Q: What does DFT (PBEsol) give for L12-ordered CrPt3 ((001) biaxial strain, ε = +1.5%) (remark: without LO-TO splitting)?
A: The highest phonon wavenumber at q = 0 (without LO–TO splitting) is 204 cm-1.

Task: estimate the EAM (force field) result for FePdPt2 intermetallic [P4/mmm] (uniaxial strain ∥ [110]: -1.5%) (remark: without LO-TO splitting).
Answer: highest phonon wavenumber at q = 0 (without LO–TO splitting) 229 cm-1

Q: What does DFT (PBEsol) give for ScPdAu4 intermetallic [C2/m] (remark: without LO-TO splitting)?
A: The highest phonon wavenumber at q = 0 (without LO–TO splitting) is 215 cm-1.

Task: estimate the DFT (r2SCAN) result for Hf2MnVPt4 intermetallic [Cmmm] (at the lattice parameters of Mo2MnVPt4) (remark: without LO-TO splitting).
Answer: highest phonon wavenumber at q = 0 (without LO–TO splitting) 269 cm-1